First-principles data

Formula	Symmetry	System	Method	Remark	Result
aqueous cleavage of the Si-O bond of Si(OSiH3)3-OH (a cluster model of SiO2) by OH⁻ with N(CH3)4⁺	-	3 extra explicit H2O, [preassociated etchant] = 1 M, associative mechanism	ωB97M-V/SMD//B3LYP-D4	this method missed its lab check; the change with temperature is unreliable	Gibbs free energy barrier at 80 °C (largest rise from the reactants or any preceding minimum) 66.7 kJ mol⁻¹; common logarithm of the transition-state theory (TST) rate per bond per second with 1 molar pre-associated etchant at 80 °C 3.0
cubic Sc2O3	Ia-3	Mg on Sc's site next to a vacancy of O, in its lowest form at each charge	DD-r2SCAN	not checked against measurements	transition level ε(0/-) measured from the VBM 5.28 eV; pressure coefficient of the energy separation from the VBM up to the (0/-1) level 5 meV/GPa; linear pressure coefficient of E_CBM − ε(0/-1) 3 meV/GPa
bare Rh(111) surface	-	reaction Me* → CH2* + H* (ligand's decomposition on a metal; following CH4 → Me* + H), cell cross-section 0.99 nm² parallel to the surface	transition-state theory on RPBE//r2SCAN+rVV10	its electronic state is in doubt; r2SCAN+rVV10's magnetism here may be an artefact; this method's largest rise lies between other states	log₁₀ of the first-order rate constant for crossing the barrier from the start of the path, in s⁻¹, at 100 °C 8.3; log₁₀ of the first-order rate constant for crossing the barrier from the start of the path, in s⁻¹, at 200 °C 9.3; log₁₀ of the first-order rate constant for crossing the barrier from the start of the path, in s⁻¹, at 300 °C 9.9; log₁₀ of the first-order rate constant for crossing the barrier from the start of the path, in s⁻¹, at 400 °C 10.4
GaN (000-1) face covered with adsorbed hydrogen	-	reaction NH2(g) + H* → NH3(g) (abstraction by a radical) at a surface N atom, H coverage of 3/4 monolayer, surface supercell of 1.05 nm²	r2SCAN+rVV10	-	Bader charge on the reacting H atom in the transition state 0.42 e
Ni2Al3	#164	sulfur interstitial, host Ni forced off its site and replaced there by S, exposed to 1 bar S2 gas, compound formation suppressed	PBEsol on rescaled r2SCAN geometries	not checked against measurements; the lowest interstitial has a host atom off its site, which may take a high barrier to reach; in the undisturbed crystal it would dissolve less, bind to vacancies more strongly and perhaps move faster	log₁₀ ceq (dissolved S atoms per host atom, T = 100 °C) -8.7; log₁₀ ceq (dissolved S atoms per host atom, T = 400 °C) -6.8; log₁₀ ceq (dissolved S atoms per host atom, T = 800 °C) -5.8
free-standing TiO2(110) thin film (rutile, P42/mnm, 6 cation layers)	-	La,F co-doped 2×1 cell, 1 La on Ti and 1 F on O per 38 Å² cell, bare, dopants in the second cation layer	r2SCAN+rVV10	not checked against measurements	solution energy (taking up hexagonal La2O3 and HF and giving off rutile TiO2 and H2O) 0.581 eV per La; ΔE_vac(doped) − ΔE_vac(undoped) with ΔE_vac taken as dopant-side face minus far face 0.44 eV
amorphous indium gallium oxide with an atomic In:Ga ratio of 1:2	-	Ga atom (bonded to 4 O; 3.80 Å from the defect) at an O vacancy holding two H (charge +2; as one H on metal and a hydroxyl; the missing O was bonded to 1 In and 2 Ga; nearest metals Ga at 1.9 Å, In at 2.2 Å, Ga at 2.5 Å, Ga at 2.8 Å and Ga at 3.6 Å)	HSE06 on r2SCAN geometries	such values missed their lab check; a learned potential made the glass	⁷¹Ga quadrupolar coupling constant C_Q 21.5 MHz
IrAl	Pm-3m	Pt on Ir's site	RPBE on r2SCAN geometries	not checked against measurements	Pt impurity formation energy, referenced to bulk Pt and bulk Ir 0.42 eV